First-principles data

HfW2O8 in C2/c (wavelength: 213, thickness: 1000, diameter: 30, bias: 2, gap: HSE06, bands: semilocal) was studied in a photodiode's simulation (drift-diffusion, with HSE06's gap and AMSET on r2SCAN's bands), where its photodiode quantum efficiency (QE) at 213 nm equals 100 %.